Simulation summary

PBEsol+D3(BJ) run on SrCaTe₂ (110) (P4/mmm, no. 123), 9.7 Å film finished: conduction band minimum below the vacuum level = 2.49 eV
PBE run on Ga₂Al₂P₃As (11-20) (R3m, no. 160), 3.9 Å film finished: conduction band minimum below the vacuum level = 3.73 eV
LDA run on Sb2Se3, sheet finished: conduction band minimum below the vacuum level = 4.43 eV
PBEsol run on GeSiO4 (Cmmm), (010) surface, 12.3 Å film finished: conduction band minimum below the vacuum level = 5.44 eV
LDA run on Sn₂CGe (11-20) (R3m, no. 160), 5.9 Å film finished: conduction band minimum below the vacuum level = 4.31 eV
rev-vdW-DF2 run on BiSbTe₃ (R3m, no. 160), atomically thin sheet, 1 layer finished: conduction band minimum below the vacuum level = 4.49 eV
PBE0@PBE run on PbSnSeTe (11-20) (R3m, no. 160), 4.5 Å film finished: conduction band minimum below the vacuum level = 3.06 eV
HSE06@PBE run on Al₂O₃ (alumina), (0001)-oriented film, about 9 Å thick finished: conduction band minimum below the vacuum level = 1.41 eV